DFT results

compound	symmetry	method	onset of strong absorption (10 per μm) [eV]	reflectance at 589 nm [%]	refractive index at 589 nm	extinction coefficient at 589 nm	refractive index at 193 nm	extinction coefficient at 193 nm	measured
BaSrGeS4	P21/m	M11	8.610	8.937	1.853	0.000	2.076	0.000	-
orthorhombic MgAl$_{2}$GeN$_{4}$	Amm2, No. 38	HSE06	5.084	13.03	2.130	0.000	2.592	0.366	-
Cu4InGaAl2S8	Amm2	revM06	4.750	15.35	2.288	0.000	2.884	0.575	-
Pb2Sn2SeTe3	Cm	PBEsol	0.863	73.29	4.337	6.038	1.265	1.779	-
monoclinic InGaS$_{3}$	Cc, No. 9	HSE06	4.062	16.36	2.358	0.000	2.477	1.300	-
monoclinic Si$_{2}$AsNO	P2$_{1}$, No. 4	PBEsol	2.836	23.91	2.914	0.000	1.904	1.546	-
zinc blende boron phosphide	F-43m, No. 216	LAK	3.841	25.02	3.002	0.000	5.619	2.849	refractive index = 3.1 (zincblende, visible range)
rhombohedral PbNb$_{2}$V$_{2}$O$_{11}$	R-3m, No. 166	HSE06	4.391	13.23	2.143	0.000	2.101	1.316	-
ScInCr2O8	P-3m1	PBEsol	1.867	29.33	2.927	1.071	1.953	1.828	-
PbCaZnS3	Cmcm	B3PW91	3.861	20.02	2.619	0.000	2.008	2.347	-
Na5LiBi2O8	Cmmm	HLE16	1.869	18.69	2.262	0.698	1.504	0.483	-
monoclinic Cd$_{2}$Zn$_{3}$HgS$_{3}$Se$_{3}$	Cm, No. 8	PBEsol	2.330	25.44	2.993	0.336	1.937	1.842	-